r2SCAN+rVV10 run on tetragonal K2BaSnTe4 (I-42m, no. 121) finished: volume = 36.8 A^3/atom
r2SCAN run on cubic Ca2SnSe4 (Fd-3m, no. 227) finished: volume = 28.9 A^3/atom
r2SCAN run on monoclinic Y2Ru2Al (C2/c, no. 15) finished: volume = 20.2 A^3/atom
r2SCAN run on rhombohedral LiErS2 (R-3m, no. 166) finished: volume = 19.9 A^3/atom
r2SCAN+rVV10 run on BaRuO5 (R32) finished: volume = 14.2 A^3/atom
r2SCAN run on LaCoNi3Zn (P-6m2) finished: volume = 14.8 A^3/atom
HSE06+D3 run on monoclinic PdP2 (C2/c, no. 15) finished: volume = 15.9 A^3/atom
r2SCAN+rVV10 run on rhombohedral GdHBr (R-3m, no. 166) finished: volume = 20.8 A^3/atom